Simulation summary

Q: What does HSE06 give for K$_{2}$SrBe$_{2}$Cl$_{8}$ (R$\bar{3}$m)?
A: The calculated direct band gap is 6.53 eV and the calculated band gap with SOC is 6.43 eV.

Q: What does r²SCAN+rVV10 give for K$_{3}$TaSe$_{2}$S$_{2}$ (Fmm2)?
A: The effective electron mass in the b direction is 0.80 m_0, the a-axis electron effective mass is 1.4 m_0 and the electron effective mass along the c axis is 2.0 m_0.